Calculated properties

1. dissociation of Ir(acac)3* into Ir(acac)2* and acac* on Ir(111) with 5.0 preadsorbed O atoms per nm², 1.61 nm² cell, acac: acetylacetonate: r2SCAN+rVV10//rev-vdW-DF2 (remark: the same calculation in rev-vdW-DF2 missed its lab check on clean surfaces' barriers; the clean surface was searched harder than the layer; DFT didn't follow the whole path; the clean surface's value is doubtful) difference in gas-referenced transition-state energy between the covered and clean surfaces (covered − clean) 0.40 eV
2. 4H-silicon carbide, F_{C}, 4H polytype, hexagonal (h) C site, charge +1, F relaxed off the site, no free-carrier scattering, averaged over directions: PBEsol (partly with r2SCAN force constants) + T-matrix and Boltzmann transport (remark: the same calculation in r2SCAN missed its lab check on dopants that give free carriers; the defect's scattering is probably a little low; from a small supercell, whose images affect the defect strongly; rough, as an atom is too loosely held to be harmonic) defect concentration nd that lowers κL by 10% at 300 K 1.2e+18 cm^-3, defect concentration nd that lowers κL by 50% at 300 K 3e+19 cm^-3
3. amorphous InGaZnO₄ generated with a cooling rate of 3 K/ps, O atom (of a hydroxyl; neighbours Ga at 1.91 Å (which has 5 O), In at 2.31 Å (3 O); H at 0.967 Å; 0.97 Å from the defect) at interstitial H (charge -1; as a hydroxyl; nearest metals Ga at 2.4 Å, In at 2.6 Å, Ga at 2.7 Å, Ga at 2.9 Å and Zn at 3.1 Å): HSE06 ΔSCF on r2SCAN geometries (remark: a learned potential made the glass; metals trap two of the electrons, and in HSE06 such forms are almost never as stable as charge +1; without the cell's charged background, about 0.2 eV higher per unit of positive charge) XPS chemical shift ΔEb of the O 1s level relative to its mean in the defect-free film 0.68 eV
4. single aluminum adatom at the B-type step edge, with its triangular microfacet, on cobalt (0001): r2SCAN+rVV10 (remark: this method missed its lab check on barriers) activation energy for adatom hopping on the upper terrace 0.133 eV, energy barrier for hops parallel to the step, at its lower edge 0.183 eV, descent saddle-point energy for the hop mechanism, relative to the upper-edge adsorption site 0.593 eV, additional step-edge barrier for hopping down, taken as descent saddle energy minus terrace saddle energy 0.565 eV, Ea for step descent by exchange (initial state at the upper step edge) 0.114 eV, Ehrlich–Schwoebel barrier for exchange (step-descent saddle energy minus terrace saddle energy) 0.086 eV
5. α-Al₂O₃ (surface orientation (0001), no adsorbates), ordered monolayer of the amine C8H19N (R-NH2 → RNH2*, R = octyl), 3.41 molecules per nm², 2 per cell: optB88-vdW on rev-vdW-DF2 geometries (remark: not checked against measurements) ΔE_rxn per molecule (vs uncoated surface + gas, negative if favourable) -2.58 eV
6. Ti vacancy in a stack of monoclinic ZrO2(010) between TiN(001) electrodes with 5.5 more O per nm², in the electrode's outer plane at interface 1, at a site bonded to 5 N + 1 O, 9.2×10¹³ per cm²: PBEsol (remark: one site in one model; not checked against measurements) formation energy at the electrode's Fermi level (against hcp Ti) 5.04 eV
7. Cu vacancy on Al/Cu-terminated D513 Cu2Al3(10-10), ideal cut, lowest-energy termination: r²SCAN (remark: not checked against measurements; its lowest form is Cu vacancy plus Al on Cu's site plus Cu on Al's site; this ideal face wouldn't be stable in equilibrium) harmonic TST attempt frequency for the [010] hop 22 THz, magnitude of the imaginary frequency at the saddle point, along [010] 1.6 THz
8. cubic C (carbon) in Fd3̄m, Zn interstitial migration, path: the lowest for long-range travel, charge +2: HSE06 (remark: the same calculation in r2SCAN missed its lab check) migration volume (positive if pressure raises the barrier) 1.1 Å3, ∂Em/∂ε_biax in the (001) plane, tensile strain positive -58 meV/%, minimum strain derivative of the migration barrier over orientations, uniaxial stress along [110] (tensile strain positive) -144 meV/%, upper limit over orientations of the slope of hopping barrier versus tensile strain, uniaxial loading along [110] 86 meV/%